Calculated properties

- gaseous GeMe(NH2), name: amido(methyl)germanium: binary-encounter-Bethe (BEB) theory on Hartree-Fock orbitals with an ωB97M-V threshold (remark: this method missed its lab check) maximum of the total ionization cross section σ_ion(E) for electron collisions 9.34 Å²
- α-cristobalite SiO2(101) with 4.9 single silanols per nm², etch step (*O)SiF3 + HF(g) + H2O(g) → *OH + H2O(g) + SiF4(g) (HF breaking the last Si-O back bond, with H2O as the proton's relay; once the site has reacted with 2 HF), 1.63 nm² cell: RPBE//r2SCAN+rVV10 (remark: r2SCAN+rVV10 missed its lab check on barriers) energy barrier from the adsorbed state 1.42 eV, transition state energy with respect to the separated reactants 0.70 eV, activation energy of the reverse reaction, measured from the adsorbed products 1.32 eV, effective activation energy E_a,eff (largest uphill climb from any state to a later one, desorption included) 1.42 eV
- an extra He atom in amorphous TaN, mean over cells, without zero-point energy: r2SCAN meta-GGA (remark: not checked against measurements; one hop may have a higher saddle; an unconverged hop may be higher; the chain of hops may not join up in DFT; for H in metallic glasses such barriers are mostly above the measured ones; a learned potential made the glass) activation energy for helium permeation per atom, relative to the gas 3.87 eV, diffusion activation energy E_D 3.17 eV
- orthorhombic disilicon dinitride oxide [Cmc2_1], Co atom occupying a Si lattice site, charge 0, spin 5/2, about C1 symmetry, nucleus: Co with 1 O at 1.78 Å and 3 N at 1.81 to 1.84 Å, part of the defect and with the most spin: DD-PBE0 on HSE06 geometries (remark: not checked against measurements) ⁵⁹Co NQCC 50.7 MHz
- HZO [Pc], defect pair of a Sr atom occupying a Hf lattice site and a Ta atom occupying a Hf lattice site, polar orthorhombic phase, Hf and Zr in alternate (001) planes, charge -2, spin 1/2, about C1 symmetry, nucleus: Sr with 8 O at 2.26 to 3.08 Å, part of the defect, 3.52 Å from the atom with the most spin: DD-PBE0 on HSE06 geometries net spin within the atom's Voronoi cell 0.000 electrons
- [TiO(H2O)5]²⁺(aq) + C2H4O3(aq) ⇌ [Ti(C2H3O3)(OH)(H2O)4]²⁺(aq) + H2O, ligand, in any protonation state: glycolate: ωB97M-V/SMD//B3LYP-D4 with 12 explicit outer waters (remark: not checked against measurements, and ωB97M-V/SMD's mean absolute error on binding constants is 2.5 log units) decadic logarithm of K_eq at 25 °C 1.6, ΔG°_rxn(25 °C) -9.4 kJ mol⁻¹
- gaseous MoF(NH2), name: amidofluoromolybdenum: G0W0@ωB97X-D3(BJ)//ωB97X-D3(BJ) (remark: not checked against measurements) vertical ionization energy from occupied level 7 (counted from the HOMO, degenerate levels as one) 13.4 eV, vertical ionization energy from occupied level 8 (counted from the HOMO, degenerate levels as one) 13.9 eV, vertical ionization energy from occupied level 9 (counted from the HOMO, degenerate levels as one) 14.1 eV, vertical ionization energy from occupied level 10 (counted from the HOMO, degenerate levels as one) 14.7 eV, vertical ionization energy from occupied level 11 (counted from the HOMO, degenerate levels as one) 15.0 eV, vertical ionization energy from occupied level 12 (counted from the HOMO, degenerate levels as one) 16.6 eV
- a (111) superlattice of perovskite SrTiO3 and BaZrO3, 1 and 1 cation planes in turn, stress-free, space group I-4, pseudocubic axes a ≤ b ≤ c: PBEsol on r2SCAN+rVV10 geometries (remark: not checked against measurements; its symmetry isn't settled) mean Born effective charge Z*_aa of Sr 2.56 e, site-averaged b-axis Born effective charge of strontium 2.56 e, ⟨Z*_cc⟩ of Sr 2.61 e, mean Born effective charge Z*_aa of Ba 2.71 e, site-averaged b-axis Born effective charge of barium 2.71 e, ⟨Z*_cc⟩ of Ba 2.76 e
- SiH3SiHSiH3 adsorbed on Ni/Si-terminated NiSi(111) precovered with 0.6 iPr-dad per nm², 1.54 nm² cell, iPr-dad: 1,4-diisopropyl-1,4-diazabutadiene: rev-vdW-DF2 shortest bond from adsorbate Si to surface Si 2.36 Å, longest Si–H bond in the adsorbed species 1.51 Å, Si-Si bond length of the adsorbed species 2.35 Å
- Mn at the coincidence interface of Ru(0001) with two sheets of graphene, substituting on the most open Ru site, one solute atom per 0.82 nm², matched at 13:16 surface cells, rotated by 13.9°, graphene strained by -1% and -1%: r2SCAN+rVV10 (remark: not checked against measurements; an idealized interface, with no sites tried inside the graphene) segregation energy relative to a substitutional site in bulk Ru (negative = favorable segregation) -0.70 eV
- a-GaZnO (Ga:Zn = 1:1), O atom (bonded to 2 Ga and 1 Zn; 3.35 Å from the defect) at interstitial H (charge -1; as H on metal; nearest metals Zn at 1.7 Å, Zn at 1.7 Å, Zn at 2.8 Å, Zn at 3.1 Å and Ga at 3.2 Å): r2SCAN meta-GGA (remark: not checked against measurements; a learned potential made the glass; usually not the lowest form at this charge; without the cell's charged background, about 0.2 eV higher per unit of positive charge; with the core hole its sign may differ) O 1s BE shift (initial state only) vs. mean O BE of the defect-free film -0.45 eV, O 1s binding energy shift without final-state effects, relative to the same atom in the absence of the defect -0.25 eV
- a-InZnO (In:Zn = 1:3), Zn atom (bonded to 4 O; to 5 O without the defect; 3.69 Å from the defect) at an O vacancy (charge 0; the missing O was bonded to 1 In and 3 Zn; nearest metals Zn at 1.5 Å, Zn at 1.5 Å, In at 2.1 Å, Zn at 2.5 Å and Zn at 3.0 Å): LAK on r2SCAN geometries (remark: such values missed their lab check; a learned potential made the glass; it may ionize in a larger cell) ⁶⁷Zn quadrupole coupling constant (C_Q) 28.6 MHz
- amorphous In-Zn oxide (In:Zn = 1:5), Zn atom (bonded to 4 O at 1.91 to 2.03 Å) (the 2nd highest in coupling of 3 such), defect-free, quenched sample 4: LAK on r2SCAN geometries (remark: such values missed their lab check; a learned potential made the glass) ⁶⁷Zn quadrupole coupling constant (C_Q) -18.0 MHz
- alpha-aluminum oxide [R-3c], defect pair of a Si atom occupying an Al lattice site and a Zn atom occupying an Al lattice site, charge -1, spin 1/2, about C1 symmetry, nucleus: Si with 3 O at 1.68 to 1.74 Å, part of the defect and with the most spin: DD-PBE0 on HSE06 geometries (remark: this charge is never the stable one) net spin within the atom's Voronoi cell 0.517 electrons
- LiF(100) slab, ligand transfer F* + CH3OH → OCH3* + HF, which hands OCH3 to a top Li atom (originally bonded to 5 F), surface unit cell of 1.18 nm²: ωB97M-V//r2SCAN+rVV10 (remark: not checked against measurements) initial-state adsorption energy E_ads (negative values indicate binding) -0.40 eV, ΔE_r from isolated reactants to desorbed products 1.00 eV, reaction energy to the adsorbed products, referenced to the separated reactants, excluding desorption 0.60 eV, ΔE_des of the gaseous product 0.40 eV
- HfSiO4 on Si(001), Si atom (bonded to 3 O at 1.60 to 1.65 Å and 1 Si at 2.39 Å; 1.3 Å from the defect's centre; 6.2 Å into the amorphous HfSiO4 from the interface) at an O vacancy (charge 0; 5.7 Å into the amorphous HfSiO4 from the interface) in a stack: PBEsol ΔSCF on HSE06 geometries (remark: atoms' shifts narrowly missed their lab check; one small model of the interface; the frozen core made Si's shifts 12% too large in test molecules; includes this model's interface dipole) ΔE_B(Si 2p) referenced to the mean E_B inside the Si without the defect 2.29 eV, Si 2p binding energy shift due to initial-state effects, relative to the line averaged over the silicon interior before the defect is introduced 0.76 eV, final-state shift ΔE_FS(Si 2p) from the mean line inside defect-free Si 1.53 eV
- gaseous LaH(iPr)2, name: hydridodiisopropyllanthanum: ωB97M-V//ωB97X-D3(BJ) (remark: not checked against measurements) vertical ionisation energy (VIE) 7.21 eV, AIE 6.44 eV, VEA 0.05 eV, adiabatic EA with rearrangement of the anion 0.27 eV, vertical detachment energy (VDE) of the structurally rearranged anion 0.48 eV
- bare tetragonal SrTiO3(001), TiO2-ended, ordered monolayer of the alcohol C8H18O (R-OH → RO* + H*, R = octyl, H* on a surface anion), molecules packed at 4.95 per nm², 3 to a cell: rev-vdW-DF2 (remark: this kind of calculation missed its lab check; such tilts were far too large) average angle between the molecular tails and the surface normal 27.3 deg
- gas-phase proton-transfer reaction BHCl2 + H2 → BH2Cl + HCl: CCSD(T)//ωB97X-D3(BJ) ΔH_rxn at 298 K 75.3 kJ mol⁻¹
- reaction MoO2(acac)2* → MoO(acac)2* + O* on Mo(321) precovered with 1.2 acac per nm², 1.67 nm² cell, acac: acetylacetonate: RPBE//rev-vdW-DF2 (remark: the saddle has no imaginary mode on a rigid slab; the clean surface was searched harder than the layer; it binds differently on the clean surface; the top lies below the separated reactants or products) E_TS(covered) − E_TS(clean), both relative to the gas phase 0.44 eV
- amorphous In-Ga-Zn oxide (In:Ga:Zn = 2:3:1), O atom (bonded to 2 In and 1 Ga; 3.47 Å from the defect) at interstitial H (charge +1; as a hydroxyl; nearest metals Ga at 2.4 Å, In at 2.5 Å, Ga at 2.5 Å, Ga at 2.8 Å and Ga at 3.0 Å): HSE06 on r2SCAN geometries (remark: such values missed their lab check; a learned potential made the glass; includes a lasting rearrangement of the glass) C_Q(¹⁷O) 2.64 MHz
- AlN(0001), with three F for every four top Al atoms, surface Al atom (bonded to F and 3 N; 1.7 Å below the adsorbate-free surface's top heavy atom) beside intact adsorbed EtSH, coverage 1.00 per nm²: r2SCAN ΔSCF on r2SCAN+rVV10 geometries (remark: its lab check passed, but had no case like this; the slab has an unscreened polarization field; a bond of the surface opens) ΔBE_final(Al 2p3/2) vs. substrate peak 0.40 eV
- an extra Rh atom in phosphosilicate glass with one P to eight Si, charge 0, mean over cells' lowest sites: HSE06 on r2SCAN geometries (remark: not checked against measurements; the glass is a bond-switching model) E_sol vs. isolated Rh atom -1.58 eV
- antipolar orthorhombic (Pbca) HfO2 with Ba on 3.12% of the cation sites and Ta on 6.25% of the cation sites, stress-free, one quasi-random Hf29Ta2BaO64 cell: r2SCAN+rVV10 volume/cation 33.22 Å3
- one Ga adatom on free-standing monolayer 1H-MoS2 with one Mo replaced by Re, as adsorbed: r2SCAN+rVV10 atoms-in-molecules (AIM) charge on Ga 0.67 e, Hirshfeld magnetic moment of Ga 0.00 Bohr magnetons, total magnetic moment 0.0 Bohr magnetons, r_min(Ga–S) 2.61 Å
- a single W adatom at an A step (with a square microfacet) of Ir(111): transition-state theory on RPBE with r2SCAN+rVV10's prefactor (remark: the same calculation in r2SCAN+rVV10 missed its lab check on barriers) hopping rate per path along the step edge, at its foot, at 25 °C 2.6e-09 s⁻¹, hopping rate per path along the step edge, at its foot, at 100 °C 4.7e-05 s⁻¹, hopping rate per path along the step edge, at its foot, at 250 °C 3.2 s⁻¹, hopping rate per path along the step edge, at its foot, at 400 °C 1600 s⁻¹
- H-precovered 4H-SiC(0001) surface with bilayer steps, bare only where the reaction needs open sites, reaction CH3* + H* → CH4(g) (recombinative desorption) at an atom of a step's edge and a top atom bonded to it (C-CH3 and Si-H), surface cell area 2.62 nm²: HSE06-D3(BJ)//r2SCAN+rVV10 (remark: not checked against measurements) energy of reaction to the separated products 1.94 eV
- otherwise clean Si0.5Ge0.5(001)-2×1, strained to the lattice of Si (−2.0%), reaction In(CH3)2* → InCH3* + CH3* (decomposition of an adsorbed fragment; the group's CH3 moves to a surface Si atom that is three or more bonds from its site, and its In atom bonds to a surface Si atom that is two bonds from its site) at the two atoms of one dimer (Si-In(CH3)2 and Si-CH3), 2.36 nm² cell: r2SCAN+rVV10 (remark: not checked against measurements; a state with two lone dangling bonds may have a lower, spin-polarized form; one random arrangement of the alloy; the initial surface has a lower form) energy of reaction -1.64 eV
- bare (100) face of TiN, C atom (in C4H10AlO; bonded to 3 H and C; one of 2 alike) of the adsorbed product of the step AlMe2(OiPr) → AlMe(OiPr)* + Me*, areal coverage of 0.86 per square nanometer: r2SCAN ΔSCF on r2SCAN+rVV10 geometries (remark: not checked against measurements; the program warned about the relaxation's electronic state; the product may have lower forms; the hole is probably overscreened in this small cell; a charge-transfer final state, so the main line may lie higher) core-level C 1s binding-energy shift (relative to C bonded to 3 H and C in gaseous AlMe2(OiPr), after adding the adsorbate-free surface's work function) -1.18 eV, final-state (screening) part of the C 1s shift (relative to C bonded to 3 H and C in gaseous AlMe2(OiPr), after adding the adsorbate-free surface's work function) -1.44 eV
- the gas-phase insertion YCl3 + SiF2 → Y(SiClF2)Cl2: ωB97X-D3(BJ) entropy change from separated reactants to the transition state on the singlet potential energy surface at 298 K and 1 bar -168.0 J/(mol K), zero-point energy correction to the activation enthalpy from separated reactants (singlet pathway) 4.8 kJ mol⁻¹
- C-type yttria, Al atom occupying an Y lattice site, charge -1, spin 1/2, on the Y site with 6 O at a mean 2.28 Å, about C1 symmetry, nucleus: O with 4 Y at 2.21 to 2.28 Å, 4.14 Å from the atom with the most spin: r2SCAN on HSE06 geometries (remark: the sign means little, as η is near 1) ¹⁷O quadrupole coupling constant -0.90 MHz
- hydroxylated monoclinic ZrO2(001), with 7.5 bridging OH per nm², C atom (in C9H17N2Zr; bonded to 3 H and N; C-N 1.45 Å; one of 2 alike) of the adsorbed product of the step O-H* + ZrCp(NMe2)3 → O-Zr(C5H5)(NMe2)2* + HNMe2, coverage 0.93 per nm²: r2SCAN ΔSCF on r2SCAN+rVV10 geometries (remark: its lab check passed, but had no case like this; the product may have lower forms) BE(C 1s) relative to E_vac of the surface prior to adsorption (single-line experimental calibration) 289.78 eV